Computed values

| Crystal | Case | Method | Remark | Result |
|---|---|---|---|---|
| amorphous In-Ga-Zn oxide (In:Ga:Zn = 2:1:3) | O atom (neighbours Zn at 1.95 Å (which has 4 O), Zn at 2.02 Å (4 O), In at 2.14 Å (5 O), In at 2.35 Å (5 O)), defect-free, quenched sample 2, 1 eV broadening, energy scale calibrated to ZnO's measured peak | r²SCAN with half a core hole | not checked against measurements; a learned potential made the glass | peak cross-section of the O K-edge absorption (1st of 3 peaks) 1.11 Mb; peak cross-section of the O K-edge absorption (2nd of 3 peaks) 1.19 Mb; peak cross-section of the O K-edge absorption (3rd of 3 peaks) 0.67 Mb |
| elementary step WOF4* → WOF3* + F* on the Si termination of tetragonal WSi2(112) at 7.2 nm⁻² H precoverage | 1.24 nm² cell | optB88-vdW//rev-vdW-DF2 | the same calculation in rev-vdW-DF2 missed its lab check on clean surfaces' barriers; the barrier may be too high, as the path starts above the reactants' lowest state; the layer rearranges into a higher form than its reference, and a lower one may exist; it binds differently on the clean surface; the clean surface's value is doubtful | energy of the transition state less that on the clean surface, both relative to the gas 0.69 eV |